Calculated properties

We ran ωB97X-D3(BJ) on gaseous Sb4⁻ (doublet, anion of: tetraantimony) and found that its shortest Sb-Sb bond length is 2.714 Å and its longest Sb-Sb bond length is 3.324 Å.
When gaseous Sb4⁺ (doublet, cation of: tetraantimony) is calculated with ωB97X-D3(BJ), the shortest Sb-Sb bond length is 2.703 Å and the longest Sb-Sb bond length is 2.901 Å.